Calculated properties

uzonite (tetraarsenic pentasulfide), at 2 GPa / PBE0-1/3 / calculated band gap: 3.4 eV
rhombohedral MoWTaC3 (space group R3) / r2SCAN+SOC / calculated band gap: 0.0 eV